Calculated properties

According to GGA-PBEsol, Ta₄Nb₄Mo (I4/mmm, #139) has an electronic density of states near the Fermi level (within about 0.2 eV) of 1.214 states/eV per atom, a G_VRH of 50.21 GPa, an isotropic Young's modulus in the Voigt–Reuss–Hill (VRH) scheme of 139.2 GPa, an elastic stiffness c11 of 301.7 GPa, an elastic stiffness c12 of 155.8 GPa and an elastic stiffness c13 of 151.6 GPa. According to HSE, a (11-20) slab of Hf₄InC₂As (P-6m2, #187) (8.3-Å-thick slab) (remark: doubtful: it includes the strain energy of another functional's geometry) has a specific surface energy of 2.23 J m⁻². According to HSE, the (100) surface of HfVGa (P4/nmm) (5.5 Å film) has a work function of 3.92 eV. According to r²SCAN+D3(BJ), Ta substituting for Hf (next to 4 S and 2 Se) in Hf3TiS7Se (Cm) (1 in 9) has a lattice parameter a of 13.32 Å, a length of lattice vector b of 3.571 Å, a length of lattice vector c of 12.36 Å, a mean dopant–neighbour distance over the 6 closest atoms of 2.500 Å and a volumetric strain based on volume per atom of -1.287 %. At the r²SCAN+D3(BJ)-ATM level, a (110) slab of WRuGe₂ (Fm-3m, #225) (4.3-Å-thick slab) shows a work function of 4.75 eV. At the GGA-PBEsol level, Zr(Al)× in Zr₃IrRhNiAl₃ (P3, #143) (27 atoms per supercell, pure elements as reference) shows a defect formation energy of 1.45 eV. At the optB86b-vdW level, ordered HfS₀.₇₅Se₀.₇₅Te₀.₅ (Cm, #8) (remark: doubtful) shows an electronic density of states near the Fermi level (within about 0.4 eV) of 0.184 states/eV per atom. At the r²SCAN level, ordered In₀.₅Al₀.₅P₀.₅Sb₀.₅ (P3m1, #156) shows a ΔHf of -0.26 eV per atom.